Simulation summary

We ran HSE06 on r2SCAN geometries on a Zn atom (bonded to 3 O; to 4 O without the defect; 2.12 Å from the defect) at an O vacancy (charge +2; the missing O was bonded to 1 Ga and 2 Zn; nearest metals Zn at 2.1 Å, Zn at 2.1 Å, Ga at 2.5 Å, Zn at 2.9 Å and Zn at 3.3 Å) in non-crystalline Ga-Zn oxide of metal composition Ga:Zn = 1:2 (remark: such values missed their lab check; a learned potential made the glass; includes a lasting rearrangement of the glass) and found that its ⁶⁷Zn quadrupole coupling constant (C_Q) is 45.2 MHz.
When the reaction Si-H + H2S → Si-SH + H2 of one molecule with one Si-H bond in a-SiC:H with 42 at.% H (modeled as Si₄₀C₄₄H₆₀) (for one typical Si–H bond of length 1.51 Å, with Si bound to 1 H and 3 C and the departing H bound to 1 Si) is calculated with r2SCAN on r2SCAN+rVV10 geometries (remark: the same calculation in r2SCAN+rVV10 missed its lab check on reaction energies; the glass is a bond-switching model), the reaction energy E_rxn (w.r.t. the isolated molecule and bare glass, by-product outgassed, negative if downhill) is 0.81 eV.
We ran rev-vdW-DF2 on Sb in place of one Si atom 5.0 Å below the Ni/Si-terminated NiSi(010) surface (axes b < a < c) (remark: this method missed its lab check on pure metals) and found that its substitution energy E_sub with SbH₃ gas minus 3/2 H₂ as the Sb reservoir and solid Si as the Si reservoir is 0.07 eV.
We ran r2SCAN on Ir solute in cubic RhAl (rhodium aluminide) (Pm3̄m) (chemical-potential range limited by precipitation of the pure elements or by vacancies forming spontaneously, without other compounds as competing phases) (remark: this method missed its lab check; this route is in doubt) and found that its equilibrium activation energy for diffusion by the Al vacancy mechanism, relative to its most stable site (Rh-rich limit) is 3.33 eV and its equilibrium activation energy for diffusion by the Al vacancy mechanism, relative to its most stable site (Al-rich limit) is 8.68 eV.
When the etch step (*NH)SiF2(CH3) + HCl(g) → *NH2 + SiClF2(CH3)(g) (HCl breaking the last Si-N back bond) on hydroxylated (101) face of α-cristobalite (SiO₂) bearing 4.9 Q³ silanols per nm² (1.63 nm² surface cell) is calculated with r2SCAN+rVV10, the zero-point energy term in the adsorption energy of the pre-reaction complex is 0.06 eV and the ZPE correction to the reaction energy (separated reactants → separated products) is 0.10 eV.
When the W–Y complex (W_Hf–Y_Hf) in ordered Hf₀.₅Zr₀.₅O₂ (Pc) (polar orthorhombic phase, Hf and Zr in alternate (001) planes, charge -1, spin 1, about C1 symmetry, nucleus: W with 7 O at 2.03 to 2.29 Å, part of the defect and with the most spin) is calculated with HSE06 (remark: transition-metal guests' couplings missed their lab check; the orbital term is left out, and may be large; the isotropic part lacks core polarization; in a test radical the isotropic part was over 25% off the all-electron value), the axial part b of the tungsten-183 hyperfine interaction (A∥ = a_iso + 2b) is 9.44 MHz.
We ran HSE06 on the Li–W complex (Li_Zn–W_In) in monoclinic InGaZnO₄ (IGZO) (P2/m) (Ga and Zn ordered in rows, charge +1, spin 1/2, on the In site with 6 O at a mean 2.19 Å, about C1 symmetry, nucleus: Zn with 4 O at 1.94 to 2.06 Å, 3.51 Å from the atom with the most spin) (remark: sensitive to the k-mesh; the isotropic part lacks core polarization) and found that its ⁶⁷Zn isotropic hyperfine interaction A_iso is 4.36 MHz and its b(⁶⁷Zn) (hyperfine convention A∥ = a + 2b) is 0.28 MHz.
We ran rev-vdW-DF2 on an ordered monolayer of the alkyne C12H5F17 (R-C≡CH → RCC* + ½ H2, R = 1H,1H,2H,2H-perfluorodecyl) on clean Ag(111) single-crystal surface (areal density 2.32 nm⁻², 1-molecule supercell) (remark: this kind of calculation missed its lab check; such tilts were far too large) and found that its θ_tilt of the chains (vs surface normal) is 57 deg.
When the aqueous oxidation of the Si-Si bond of SiF3-SiH3 (a cluster model of silicon) by H2O2 with HF (3 further explicit waters, etchant at 1 mol/L, its parts already together, multistep oxidation) is calculated with r2SCAN-D4/SMD//B3LYP-D4 (remark: this method missed its lab check), the overall free-energy barrier ΔG‡ (25 °C, largest climb from the reactants or any earlier minimum) is 28.1 kJ/mol and the log10 of the reaction rate per bond in 1/s from the Eyring equation at 25 °C with the preassociated etchant complex at 1 M is 7.9.
We ran r2SCAN+rVV10 on GaN, layered hexagonal, buckling suppressed by constraint, cation-site dopants Sr (25%) and Ti (25%) (σ = 0, single SQS configuration, Ga₂₄Sr₁₂Ti₁₂N₄₈) and found that its cell volume normalised by the number of cation sites is 26.71 Å3 and its ratio of lattice constants c/a is 1.359.
We ran r2SCAN+rVV10 on (001)-oriented polar orthorhombic Hf₀.₅Zr₀.₅O₂ (space group Pca2_1) between short-circuited tantalum-terminated TaN(111) electrodes (8 cation planes thick, ordered alloy, rock-salt TaN strained to fit the film, abrupt single-domain model, polarization counted from cubic fluorite, with 1/2 H added for each outermost cation at its top interface, at the bottom electrode) (remark: this method missed its lab check; an electrode reconstructed; includes any change in the interface's bonding) and found that its ΔΦB for electrons (P away from electrode − P toward electrode) is -0.80 eV and its effective screening length λ_eff is -0.060 angstrom.
We ran RPBE on Al diffusion along the coincidence interface of Cu(111) with W(110) (10:8 interface supercell, azimuthal rotation 5.3°, misfit strain of -0.3% and -2.3% taken up by W) (remark: the same calculation in r2SCAN missed its lab check; an idealized interface) and found that its E(substitutional Al) − E(most stable Al state there) is 0.00 eV and its ΔE(Al_Cu–V_Cu) vs. the lowest-energy Al configuration there is 0.87 eV.
We ran LAK on r2SCAN geometries on an O atom (bonded to 1 In and 3 Zn; 3.14 Å from the defect) at interstitial H (charge -1; as H on metal; nearest metals Zn at 1.7 Å, In at 1.9 Å, Zn at 2.5 Å, Ga at 2.9 Å and In at 3.2 Å) in amorphous mixed oxide of indium, gallium and zinc in the atomic proportions 5:1:3 (remark: such values missed their lab check; a learned potential made the glass; usually not the lowest form at this charge) and found that its ¹⁷O quadrupolar coupling constant C_Q is 2.09 MHz.
When a Ga atom (bonded to 4 O; 3.32 Å from the defect) at an O vacancy (charge 0; the missing O was bonded to 2 Ga and 1 Zn; nearest metals Zn at 1.3 Å, Ga at 1.5 Å, Ga at 2.9 Å, Ga at 3.2 Å and Ga at 3.3 Å) in amorphous mixed oxide of indium, gallium and zinc in the atomic proportions 1:4:1 is calculated with HSE06 on r2SCAN geometries (remark: such values missed their lab check; a learned potential made the glass), the ⁷¹Ga quadrupole coupling constant (C_Q) is -23.0 MHz.
When an N dangling bond (backed by three Ga) near the interface of SiO₂ on the polar faces of Al₀.₂₅Ga₀.₇₅N (1.0 Å into the Al0.25Ga0.75N from interface 2, the N face, (000-1), of Al0.25Ga0.75N against SiO2, total charge 0, reaction: N-H + H′2 → N-H′ + HH′) is calculated with r2SCAN (remark: one path at one site in one model; not checked against measurements), the initial-state energy relative to the isolated neutral passivated site and gas-phase H₂ is -0.03 eV, the energy of the transition state with respect to a lone neutral passivated site and a free H₂ molecule is 3.38 eV and the relative energy of the final state (zero = neutral passivated site alone + H₂ gas) is -0.03 eV.
We ran RPBE//rev-vdW-DF2 on CH₃CHOH on PF₃/Ir(111) at a precoverage of 2.9 PF₃/nm² (surface cell area 1.03 nm²) (remark: the same calculation in rev-vdW-DF2 missed its lab check on clean surfaces) and found that its ΔE_form with CH₄, H₂O and H₂ gases as the energy reference is 2.36 eV and its change in adsorbate binding energy from the clean surface (positive = weakened, negative = strengthened) is 0.02 eV.
We ran r2SCAN+rVV10//rev-vdW-DF2 on Si₃H₈ adsorbed on the Si-terminated CoSi₂(111) surface pre-covered by 9.0 Cl nm⁻² (surface cell area 1.12 nm²) (remark: the same calculation in rev-vdW-DF2 missed its lab check on clean surfaces; the surface itself rearranges; may include a further rebuilding of the surface) and found that its adsorption energy (negative values indicate binding) is -0.36 eV and its change in adsorbate binding energy from the clean surface (positive = weakened, negative = strengthened) is 0.13 eV.
When the B–vacancy complex (B_Mg–V_O) in cubic MgO (magnesium oxide) (Fm3̄m) (q = +2, S = 1/2, approximate Cs symmetry) is calculated with PBEsol on HSE06 geometries, the spin population summed over all B atoms is 0.02 electrons, the spin population summed over all Mg atoms is 0.72 electrons and the spin population summed over all O atoms is 0.26 electrons.
When Re incorporated on the Al sublattice in wurtzite aluminum nitride (total magnetic moment 5 μB for q = -1 and 4 μB for q = -2, metastable configuration at q = -2) is calculated with DD-r2SCAN, the transition level ε(-/2-) measured from the VBM is 5.74 eV and the transition level ε(-/2-) measured down from the CBM is 0.91 eV.
We ran r2SCAN on an O atom (bonded to 4 In; 3.87 Å from the defect) at an O vacancy holding one H (charge -1; as H on metal; the missing O was bonded to 4 In; nearest metals In at 2.0 Å, In at 2.5 Å, In at 2.5 Å, Ga at 2.7 Å and In at 3.2 Å) in amorphous mixed oxide of indium, gallium and zinc in the atomic proportions 10:1:1 (remark: such values missed their lab check; a learned potential made the glass; it may ionize in a larger cell; metals trap two of the electrons, and in HSE06 such forms are almost never as stable as charge +1; includes a lasting rearrangement of the glass) and found that its ¹⁷O quadrupolar coupling constant C_Q is -3.84 MHz and its quadrupolar asymmetry parameter ηQ is 0.67.
We ran LDA on polar orthorhombic Hf₀.₅Zr₀.₅O₂ (space group Pca2_1) with 12.5% of the cations replaced by Ta and 6.25% of the anions replaced by N (fully relaxed, one Hf₁₄Zr₁₄Ta₄O₆₀N₄ SQS, uniform shift-across (SA) switching path through Pbcm, O passing through the cation planes) (remark: the same calculation in r2SCAN+rVV10 missed its lab check; real films switch at far lower fields) and found that its intrinsic coercive field from the maximum slope of the switching path, forward is 17.1 MV/cm and its Ec,int from the path's maximum slope, backward direction is 17.5 MV/cm.
When the removal of one surface atom as H2O(g) on clean hexagonal La₂O₃(0001) after uptake of 3.3 HCl/nm² (1.20 nm² surface cell) is calculated with HSE06//r2SCAN+rVV10 (remark: not checked against measurements; a rebuilt layer, which a real surface needn't reach; an upper bound), the removal energy at the easiest site found, with any ligands taken from the surface is 1.06 eV.
When interstitial O at the As core of the 90° Shockley partial in GaAs (F-43m) (Burgers vector 1/6⟨112⟩, line along ⟨110⟩, glide plane (111), core structure: glide set, with the double-period reconstruction, one defect per 16.0 Å of line) is calculated with HSE06 on r2SCAN geometries (remark: the same calculation in r2SCAN missed its lab check in Si), the binding energy to the dislocation (positive = attractive) at a Fermi level 0.25 eV above the VBM is 1.05 eV and the binding energy to the dislocation (positive = attractive) at a Fermi level 1.11 eV above the VBM is 1.86 eV.
We ran PBEsol on the band of the Sn-Cl stretch of Cl bonded to Sn (one mode per cell) at the reacting site after the step MoO2Cl2 → MoO2Cl* + Cl* on uncovered rutile SnO₂(110) slab (cell area 1.3 nm²) (remark: not checked against measurements; the product may have lower forms; less sure, as it couples to atoms that were held; rough, from few k-points) and found that its sum of the two in-plane components of the infrared intensity per cell is 6.9 km/mol.
We ran r2SCAN+rVV10 on Ru-for-Se substitution in a freestanding 2H-phase MoSe₂ monolayer (remark: such values missed their lab check) and found that its transition level ε(+/0) measured from the VBM is 0.25 eV, its transition level ε(+/0) measured down from the CBM is 1.33 eV, its CTL (+1/0) w.r.t. vacuum is -5.33 eV, its transition level ε(0/-) measured from the VBM is 1.42 eV, its transition level ε(0/-) measured down from the CBM is 0.15 eV and its CTL (0/-1) w.r.t. vacuum is -4.16 eV.
We ran r2SCAN with semicore states on an O atom (bonded to 3 Ga at 1.85 to 1.90 Å) in amorphous Ga-Zn oxide (Ga:Zn = 2:1) (defect-free, quenched sample 6) (remark: such values missed their lab check; a learned potential made the glass) and found that its ¹⁷O quadrupolar coupling constant C_Q is 5.77 MHz.
When the reaction Pt(CH3)3Cp(g) + 8 HCOOH(g) → Pt(s) + 16 CO(g) + 15 H2(g) is calculated with ωB97M(2) with measured sublimation enthalpies (remark: the same calculation in ωB97M-V missed its lab check), the reaction enthalpy at 298 K is 11.12 eV.
We ran PBEsol on HSE06 geometries on the Sc–Ti complex (Sc_Hf–Ti_Hf) in ferroelectric orthorhombic hafnium oxide (q = 0, S = 1/2, approximately C1 symmetry) (remark: a lower, rearranged state exists; the electron may be partly the host's own) and found that its spin population summed over all Hf atoms is -0.02 electrons, its spin population summed over all O atoms is 1.05 electrons, its spin population summed over all Sc atoms is -0.01 electrons and its spin population summed over all Ti atoms is -0.03 electrons.
When the reaction Ru(dmpd)2* + O* → Ru(CH3C(CH)CHC(CH2)CH3)(dmpd)* + OH* on Ru(0001) (dmpd: 2,4-dimethylpentadienyl) is calculated with optB88-vdW//rev-vdW-DF2 (remark: this method puts whole depositions too far uphill), the ΔE_rxn (species adsorbed separately) is -2.05 eV.
We ran r2SCAN molecular dynamics on the recoil ejection of SiH from the surface of Si0.5Ge0.5(100)-(2×1), with one H on each dimer atom (kick 50° from the outward normal at a random open azimuth to the group SiH as a whole, which has 3 Si-Ge bonds to the surface and whose Si lies 1.47 Å below the highest atom, 1.22 nm² cell at 0 K, one trajectory after a recoil of 8.626 eV) and found that its potential energy change ΔV at 10.83 fs along the trajectory is 1.85 eV, its potential energy change ΔV at 23.6 fs along the trajectory is 4.36 eV, its potential energy change ΔV at 40.92 fs along the trajectory is 4.79 eV, its potential energy change ΔV at 62.96 fs along the trajectory is 5.88 eV, its potential energy change ΔV at 86.08 fs along the trajectory is 5.88 eV and its potential energy change ΔV at 110.96 fs along the trajectory is 6.19 eV.
When gaseous nBuOH (name: 1-butanol) is calculated with binary-encounter-Bethe (BEB) theory on G0W0 levels//ωB97X-D3(BJ) (remark: not checked against measurements), the total electron impact ionisation cross-section at 100 eV is 13.4 Å², the total electron impact ionisation cross-section at 200 eV is 10.8 Å², the total electron impact ionisation cross-section at 500 eV is 6.36 Å² and the total electron impact ionisation cross-section at 1000 eV is 3.86 Å².
When the (10-11) surface of MoP (P-6m2) (WC-type structure, 16.8 Å slab, relaxed in the 1×1 cell, cut between atomic planes 1.75 Å apart, with Mo outermost on one side and P on the other, on the side cut with Mo outermost, for the Mo atom 0.65 Å below the outermost atom) is calculated with r2SCAN (remark: r2SCAN probably overstates the clean faces' magnetism), the outward displacement from the ideal bulk position is -0.40 angstrom, the in-plane displacement from the bulk position is 1.74 angstrom, the q_Bader is 0.82 e, the shortest Mo-P interatomic distance is 2.457 angstrom and the atomic moment μat is 0.73 Bohr magnetons.